{"formula": "a free-standing (001) film of 6 cation layers cut from tetragonal (P42/nmc) HfO2", "case": "indexed on a 3.6 × 3.6 × 5.2 Å cell, with 2 × (O added as a peroxide) on each face per 25 Å² cell", "xc": "r2SCAN+rVV10", "remark": "not checked against measurements; it may have no barrier to the lower form; only metastable", "mean bond length of O bound to 4 cations (at the face with the lower vacuum level) [Å]": 2.21, "mean Bader charge of O bound to 4 cations (at the face with the lower vacuum level) [e]": -1.30, "mean bond length of peroxide O bound to 2 cations (at the face with the lower vacuum level) [Å]": 2.27, "mean Bader charge of peroxide O bound to 2 cations (at the face with the lower vacuum level) [e]": -0.68}
{"formula": "unsupported 5-cation-layer Hf0.5Zr0.5O2 (-111) slab cleaved from the monoclinic P21/c phase", "case": "Hf and Zr in alternate planes, with 3 NH3 taken up on each face per 44 Å² cell", "xc": "r2SCAN+rVV10", "remark": "not checked against measurements; sensitive to the arrangement of H", "mean bond length of O bound to 4 cations (at the face with the lower vacuum level) [Å]": 2.18, "mean Bader charge of O bound to 4 cations (at the face with the lower vacuum level) [e]": -1.35, "mean bond length of OH bound to 1 cation (at the face with the lower vacuum level) [Å]": 2.13, "mean Bader charge of OH bound to 1 cation (at the face with the lower vacuum level) [e]": -0.72}
{"formula": "substrate-free ZrO2 film with a thickness of 6 cation layers, cut parallel to the (010) plane of the polar Pca21 crystal", "case": "polar axis c, with 2 H2O taken up on each face per 27 Å² cell", "xc": "r2SCAN+rVV10", "remark": "not checked against measurements", "mean bond length of O bound to 4 cations (at the surface) [Å]": 2.18, "mean Bader charge of O bound to 4 cations (at the surface) [e]": -1.35, "mean bond length of OH bound to 1 cation (at the surface) [Å]": 2.00, "mean Bader charge of OH bound to 1 cation (at the surface) [e]": -0.66, "mean bond length of OH bound to 2 cations (at the surface) [Å]": 2.17, "mean Bader charge of OH bound to 2 cations (at the surface) [e]": -0.69}